Simulation summary

r2SCAN+rVV10 with HSE06 band edges run on Bi2Al4O9 (100)/LaCuOSe (102) stack finished: valence offset (film less substrate) = -2.31 eV, conduction offset (film less substrate) = -1.07 eV
r2SCAN+rVV10 run on AgGaSe2 (103)/AgAlSe2 (103), lattice match 4 finished: work of separation = 1.35 J/m², shortest distance across = 2.39 Å, interface dipole = -0.59 eV
r2SCAN+rVV10 run on CaCl2 (110)/KSmS2 (10-14) finished: work of separation = 0.58 J/m², shortest distance across = 2.85 Å, interface dipole = 1.56 eV
r2SCAN+rVV10 run on Fe (110) contact to single-layer WSSe (Se side down) finished: unrelaxed work of separation = 1.166 J/m², spacing = 2.365 Å, work function of the contact = 5.061 eV, change of vacuum level on adding the sheet = -0.156 eV
a dielectric-dependent hybrid+SOC run on KTaxNb1−xO3 (x = 0.5)/BaxSr1−xHfO3 (x = 0.5) on a (001) PbSnO3 substrate (remark: this method failed a lab check: barrier for electrons) finished: electron barrier from the first layer into the second = 2.370 eV
HSE06+SOC run on InAs1−xPx (x = 0.875)/InxAl1−xAs (x = 0.5) on a (001) InP substrate finished: electron barrier from the first layer into the second = 0.280 eV, hole barrier from the first layer into the second = -0.085 eV, computed first layer's gap = 1.234 eV, computed second layer's gap = 1.429 eV
r2SCAN+rVV10 run on ScSe (100)/tetragonal ZrO2 (001) (remark: this method failed a lab check: work of separation) finished: work of separation = 1.27 J/m²
r2SCAN+rVV10 run on P42/mnm TaO2(100) on P63/mmc Nb2AlC(0001) finished: work of separation = 3.01 J/m², shortest distance across = 2.07 Å, contact potential = -0.09 eV
r2SCAN+rVV10 run on CdTe (110)/Cu2HgGeS4 (110) finished: work of separation = 0.39 J/m², shortest distance across = 2.49 Å, interface dipole = -0.51 eV
r2SCAN with HSE06 band edges run on MoSi2 on Si(111), with segregated Be (remark: this method failed its lab check) finished: electron barrier = 0.68 eV, hole barrier = 0.44 eV
r2SCAN+rVV10 with HSE06 band edges run on cubic GeTe (100)/CaIn2P2 (10-10) stack finished: valence offset (film less substrate) = -0.55 eV, conduction offset (film less substrate) = -1.41 eV
r2SCAN with HSE06 band edges run on CaSn3/H-terminated diamond (111) contact (remark: this method failed its lab check) finished: electron barrier = 4.69 eV, hole barrier = 0.60 eV
r2SCAN+rVV10 run on WC (10-10)/trigonal Pr2O3 (0001) (remark: this method failed a lab check: work of separation) finished: work of separation = 1.39 J/m²
r2SCAN+rVV10 with HSE06 band edges run on Nb3Te (100) on AlInP2 (100) [zincblende (110)] (remark: this method failed a lab check: a barrier's change between two metals on one substrate) finished: electron barrier = 1.03 eV, hole barrier = 1.16 eV
r2SCAN+rVV10 with HSE06 band edges run on Ba3As2O8 (0001)/BaHfN2 (001) stack finished: valence offset (film less substrate) = -3.73 eV, conduction offset (film less substrate) = 0.40 eV
r2SCAN+rVV10 with HSE06 band edges run on As (01-12) contact to single-layer GaS (remark: this method failed a lab check: a barrier's change between two contacts, against spectra) finished: electron barrier = 0.911 eV, hole barrier = 2.363 eV
HSE06+SOC run on In0.5Al0.1875Ga0.3125As0.375P0.625/InP on a (001) InP substrate finished: electron barrier from the first layer into the second = -0.158 eV, hole barrier from the first layer into the second = 0.186 eV, computed first layer's gap = 1.356 eV, computed second layer's gap = 1.384 eV
r2SCAN meta-GGA run on Sc3In/ZnS (001) contact finished: interface energy = -1.95 J/m²
r2SCAN+rVV10 with HSE06 band edges run on fcc Co (110) on YNiSb (110) (remark: this method failed a lab check: a barrier's change between two metals on one substrate) finished: electron barrier = 0.12 eV, hole barrier = 0.28 eV
r2SCAN+rVV10 with HSE06 band edges run on Pm-3m TaIr3(100) on Fm-3m GeTe(100) (remark: this method failed a lab check: a barrier's change between two metals on one substrate) finished: electron barrier = 0.28 eV, hole barrier = 0.00 eV
r2SCAN meta-GGA run on crystalline Ru3Al/a-HfO2, with 7 O/nm² at the interface (remark: a learned potential made the glass; this method failed its lab check) finished: effective work function = 4.714 eV
r2SCAN with HSE06 band edges run on TiN on InP(110) (remark: this method failed a lab check: a barrier's change between two contacts on one III–V crystal; this method failed a lab check: a barrier's change between two nitrides or other such compounds on Si or Ge) finished: electron barrier = 0.25 eV, hole barrier = 1.09 eV
r2SCAN with HSE06 band edges run on Ti2Pd3/Ge (111) contact (remark: this method failed its lab check) finished: electron barrier = 0.53 eV, hole barrier = 0.13 eV
r2SCAN meta-GGA run on NbSb/a-HfO2 (remark: a learned potential made the glass) finished: work function of the parted electrode = 4.401 eV, unrelaxed work of separation = 0.542 J/m²
r2SCAN+rVV10 with HSE06 band edges run on Ti (11-20) contact to single-layer MoSe2 (remark: the sheet didn't stay whole; this method failed a lab check: a barrier's change between two contacts, against spectra) finished: electron barrier = 0.999 eV, hole barrier = 0.806 eV
a dielectric-dependent hybrid+SOC run on β-Al0.5In0.25Ga1.25O3/β-(AlxGa1−x)2O3 (x = 0.375) on a (001) β-Al0.75Ga1.25O3 substrate finished: electron barrier from the first layer into the second = 0.512 eV, computed first layer's gap = 5.264 eV, computed second layer's gap = 5.937 eV
r2SCAN meta-GGA run on PdTe2/AlGaN2 (0001) contact finished: interface energy = 1.54 J/m²
r2SCAN+rVV10 run on Rb2Te (110)/HfS3 (001) finished: work of separation = 0.29 J/m², shortest distance across = 3.53 Å, interface dipole = -1.01 eV
r2SCAN+rVV10 run on Ir(111) on WO3(001) (monoclinic tungsten trioxide structure) finished: spacing = 2.00 Å
HSE06+SOC run on InAs1−xPx (x = 0.75)/InAs on a (001) InP substrate finished: electron barrier from the first layer into the second = -0.357 eV, hole barrier from the first layer into the second = -0.418 eV, computed first layer's gap = 1.094 eV, computed second layer's gap = 0.319 eV
r2SCAN+rVV10 run on SrHg (100)/CoSi (100) finished: work of separation = 1.89 J/m², shortest distance across = 2.87 Å, contact potential = -1.63 eV
r2SCAN meta-GGA run on Au3In/AlN (000-1) contact finished: interface energy = 1.64 J/m²